DFT results

gaseous pyridine by r2SCAN-D4//ωB97X-D3(BJ) (remark: this method's mean absolute error is over its lab check's limit) => vertical ionization energy 9.34 eV
gaseous MoI, name: molybdenum monoiodide by r2SCAN-D4//ωB97X-D3(BJ) (remark: not checked against measurements; includes a large, rough spin-orbit shift) => vertical ionization energy 8.08 eV, adiabatic ionization energy 7.83 eV